tetragonal Ag1 Cu2 Se4 V1 (#111) by HSE06 => calculated band gap 1.67 eV